Computed values

Sc2SnSe4 (Cmcm) / r2SCAN / electron density-of-states effective mass 0.75 m_e / effective conduction band density of states (300 K) 1.6e+19 cm^-3 / E_CB2 − E_CB1 0.00 eV / mh* 0.53 m_e / hole DOS mass mdh 0.62 m_e / effective DOS Nv (T = 300 K) 1.2e+19 cm^-3
Tl4SnSe4 (P2_1/c) / r2SCAN+rVV10 / electron density-of-states effective mass 1.5 m_e / effective conduction band density of states (300 K) 4.4e+19 cm^-3 / E_CB2 − E_CB1 0.00 eV / mh* 1.2 m_e / hole DOS mass mdh 2.9 m_e / effective DOS Nv (T = 300 K) 1.2e+20 cm^-3
Tm3InS6 (Pnnm) / r2SCAN / electron density-of-states effective mass 0.67 m_e / effective conduction band density of states (300 K) 1.4e+19 cm^-3 / E_CB2 − E_CB1 0.00 eV / mh* 1.1 m_e / hole DOS mass mdh 1.1 m_e / effective DOS Nv (T = 300 K) 2.7e+19 cm^-3
N2O4 (P2_1/c) / r2SCAN+rVV10 / electron density-of-states effective mass 16 m_e / effective conduction band density of states (300 K) 1.6e+21 cm^-3 / E_CB2 − E_CB1 0.00 eV / mh* 1.5 m_e / hole DOS mass mdh 3.7 m_e / effective DOS Nv (T = 300 K) 1.8e+20 cm^-3
Y4NiMn3O12 (P-1) / r2SCAN+U / electron density-of-states effective mass 1.2 m_e / effective conduction band density of states (300 K) 3.4e+19 cm^-3 / gap to the next-higher conduction band in the same spin channel 0.40 eV / energy offset to the CBM of the other spin channel 1.28 eV / mh* 1.2 m_e / hole DOS mass mdh 1.5 m_e
Sn4(C2O4)(PO4)2 (P2_1/c) / r2SCAN / electron density-of-states effective mass 13 m_e / effective conduction band density of states (300 K) 1.1e+21 cm^-3 / E_CB2 − E_CB1 0.00 eV / mh* 2.0 m_e / hole DOS mass mdh 1.9 m_e / effective DOS Nv (T = 300 K) 6.8e+19 cm^-3
BaLaAuTe3 (Cmcm) / r2SCAN+rVV10 / electron density-of-states effective mass 1.1 m_e / effective conduction band density of states (300 K) 3e+19 cm^-3 / E_CB2 − E_CB1 0.07 eV / mh* 0.47 m_e / hole DOS mass mdh 0.53 m_e / effective DOS Nv (T = 300 K) 9.8e+18 cm^-3
CsNaPdBi2 (Cmcm) / r2SCAN+rVV10 / electron density-of-states effective mass 0.96 m_e / effective conduction band density of states (300 K) 2.4e+19 cm^-3 / E_CB2 − E_CB1 0.12 eV / mh* 0.74 m_e / hole DOS mass mdh 2.2 m_e / effective DOS Nv (T = 300 K) 8.4e+19 cm^-3